Calculated properties

## trigonal cesium yttrium cadmium bromide (CsYCdBr6) (space group P312), (11-20) facet, t_film = 7.2 Å
hybrid DFT (HSE06) results
surface energy per unit area: 0.1 J/m²

## hexagonal YAgAl intermetallic (space group P-6m2), (11-20) facet, t_film = 11.4 Å
DFT (r2SCAN) results
remark: doubtful: the cells may differ in a second way, such as a distortion that only some of them made, so their differences needn't come from the stated change
surface energy per unit area: 1.3 J/m²

## monoclinic Sr4Cu2Al3 intermetallic (space group C2/m), (110) facet, t_film = 15.5 Å
DFT (r2SCAN) results
surface energy per unit area: 0.7 J/m²

## monoclinic ZnCdSSe(010) (space group Pm), t_film = 14.1 Å
MACE-MPA-0 (machine-learned potential) results
surface energy per unit area: 0.2 J/m²

## tetragonal Ru2PtAl3 intermetallic (space group P4/mmm), (101) facet, t_film = 8.6 Å
PET-OMat-S (machine-learned potential) results
surface energy per unit area: 2.3 J/m²

## tetragonal manganese gallium germanide (Mn2GaGe) (space group I4mm), (110) facet, t_film = 7.7 Å
HSE03 results
remark: doubtful: it includes the strain energy of another functional's geometry
surface energy per unit area: 1.0 J/m²

## rhombohedral barium gold silicide (BaAu3Si) (space group R3m), (11-20) facet, t_film = 13.5 Å
DFT-LDA results
remark: doubtful: it includes the strain energy of another functional's geometry
surface energy per unit area: 1.2 J/m²

## orthorhombic Cu2GeSe3 (space group Imm2), (010) surface, 11.7 Å film
DFT (r2SCAN) results
surface energy per unit area: 0.3 J/m²